DFT results

Task: estimate the DFT (r2SCAN) result for Ga2LuN5Sc2 (R-3m, rhombohedral).
Answer: direction-averaged hole mass m_h (harmonic mean) 0.627 mₑ

Task: estimate the HSE06+D3(BJ) result for LiS8 (P-1) (at 6 GPa) (remark: without LO-TO splitting).
Answer: highest phonon wavenumber at q = 0 (without LO–TO splitting) 759 cm⁻¹

Task: estimate the DFT-PBEsol result for Al5Sb3As2 (Cm).
Answer: lowest zone-center optical phonon frequency (negative if imaginary) 56.50 cm⁻¹

Q: What does DFT (r2SCAN) give for Al4RuTi (Cmmm, orthorhombic)?
A: The cell volume per atom is 18 Å^3/atom.

Task: estimate the DFT (r2SCAN) result for MoPt4 (I4/m) (+1% biaxial strain in the (001) plane) (remark: without LO-TO splitting).
Answer: highest phonon wavenumber at q = 0 (without LO–TO splitting) 167 cm⁻¹

Q: What does hybrid DFT (HSE06) give for S2SeSn2Te (P3m1, trigonal) (remark: doubtful: it includes the strain energy of another functional's geometry)?
A: The formation energy per atom is -0.3 eV/atom.

Task: estimate the PET-OMat-S (machine-learned potential) result for CuRhPt4Al6 (I4/mmm).
Answer: cell volume per atom 15 Å^3/atom

Task: estimate the PET-OMAD-S (machine-learned potential) result for BaGa2Li2Mg2 (R-3m, rhombohedral).
Answer: cell volume per atom 24 Å^3/atom